We ran RPBE//rev-vdW-DF2 on the reaction Ru(dmbd)(CO)3(g) + 15 O3(g) → Ru(s) + 9 CO2(g) + 5 H2(g) + 15 O2(g) (dmbd: 2,3-dimethylbutadiene) (remark: this method missed its lab check, putting depositions too far uphill) and found that its electronic reaction energy is -51.64 eV, its reaction free energy with each gas at 1 bar (200 °C) is -60.40 eV, its reaction free energy with each gas at 1 bar (300 °C) is -62.10 eV and its reaction free energy with each gas at 1 bar (400 °C) is -63.77 eV.
When conversion of one MoO2I2(g) with 3 CH3OH(g) to Mo(s), releasing 3 HCHO(g), 2 H2O(g) and 2 HI(g) is calculated with r²SCAN+rVV10//rev-vdW-DF2 (remark: this method missed its lab check, putting depositions too far uphill), the electronic reaction energy is 4.40 eV, the reaction free energy with each gas at 1 bar (200 °C) is 1.99 eV, the reaction free energy with each gas at 1 bar (300 °C) is 1.59 eV and the reaction free energy with each gas at 1 bar (400 °C) is 1.19 eV.